With HSE06@PBE, we obtain for CdSbS2Br in No. 12 (+3% uniaxial strain along [100], other dimensions held) a calculated band-gap energy of 2.27 eV.
With PBE, we obtain for SnSiO4 in F-43m a lowest zone-center optical phonon frequency (negative if imaginary) of -140.6 cm-1.
Calculations on AuInS3 in No. 9 (+1.5% biaxial strain in the (001) plane) with AM05 yield an average electron effective mass of 0.76 m_e.
With rVV10, we obtain for HfTi2VSi8 in Pm (remark: doubtful: it includes the strain energy of another functional's geometry) a ΔHf of -0.34 eV per atom.
With PBEsol, we obtain for Al3Pd3Sc2 in No. 115 (+1.5% biaxial strain in the (001) plane) a D(E) averaged from about 0.2 eV below to about 0.2 eV above EF of 0.767 states/eV per atom, an energy difference ΔE with respect to the unstrained lattice of 3.294 meV atom⁻¹ and a half-trace of the in-plane stress tensor (compression negative) of 1.987 GPa.
With r2SCAN, we obtain for Cd2Pb8S5Te5 in No. 8 (+2% uniaxial strain along [100]) (remark: doubtful) a hole effective mass (harmonic mean over directions) of 0.558 m_e.
With MACE-MPA-0 (machine-learned potential), we obtain for Al2In2O3S3 in No. 146 an average volume per atom of 14.6 A^3/atom.
With PBE, we obtain for a sheet of Sb2S3 an EA of 4.27 eV.
With r2SCAN, we obtain for tetragonal perovskite TaSrNO2 (+4.5% biaxial strain in the (100) plane) an average electron effective mass of 0.39 m_e.
With TPSS, we obtain for ζ′-SnAu5 a D(E) averaged from about 0.2 eV below to about 0.2 eV above EF of 0.284 states/eV per atom.
Calculations on NbTaK2S6 in No. 123 with revTPSS (remark: doubtful: it includes the strain energy of another functional's geometry) yield a relative total energy (Pmm2 phase taken as zero) of -0.45 meV atom⁻¹.
Calculations on TaWMo2 in Fm-3m with PBE (remark: without LO-TO splitting) yield a maximum zone-center phonon frequency (no LO-TO splitting) of 228 cm-1.
Calculations on Sn2Co3Ag3 in No. 160 with PBE yield a magnetic moment per atom of 0.34 μB/atom.
Calculations on MoReO6 in No. 99 with r2SCAN yield a B0 of 194 GPa.
Calculations on AlLiO2 in No. 65 (on the lattice of LiGaO2) with PBE yield a calculated band-gap energy of 3.77 eV.
With PBE, we obtain for AlInO3 in No. 221 a D(E) averaged from about 0.2 eV below to about 0.2 eV above EF of 0.243 states/eV per atom.